Oxygen-site phosphorus (P_O) in YAG garnet was studied in r2SCAN, where its net atomic charge of P from Bader analysis, defect charge state +5 equals 2.30 e, its net atomic charge of P from Bader analysis, defect charge state +3 equals 0.68 e, its net atomic charge of P from Bader analysis, defect charge state +1 equals -0.76 e, its net atomic charge of P from Bader analysis, defect charge state 0 equals -1.46 e and its net atomic charge of P from Bader analysis, defect charge state -1 equals -2.00 e.
Within r2SCAN, interstitial phosphorus (P_i) in alpha-gallium oxide [R-3c] is found to have a net atomic charge of P from Bader analysis, defect charge state +5 of 3.77 e, a net atomic charge of P from Bader analysis, defect charge state +3 of 2.51 e and a net atomic charge of P from Bader analysis, defect charge state +1 of 1.34 e.
Within r2SCAN, interstitial phosphorus (P_i) in 3C-silicon carbide [F-43m] is found to have a net atomic charge of P from Bader analysis, defect charge state +2 of -0.85 e and a net atomic charge of P from Bader analysis, defect charge state 0 of -0.94 e.
Interstitial phosphorus (P_i) in Al7ScN8 [Cm] (ordered phase of the alloy) was studied in r2SCAN (remark: the guest may have taken a host atom's site; this charge state isn't settled), where its net atomic charge of P from Bader analysis, defect charge state +5 equals 3.44 e and its net atomic charge of P from Bader analysis, defect charge state -3 equals -2.36 e.
P on Zr's site in monoclinic ZrO2 [P21/c] was studied in r2SCAN, where its net atomic charge of P from Bader analysis, defect charge state +1 equals 3.85 e and its net atomic charge of P from Bader analysis, defect charge state -1 equals 2.33 e.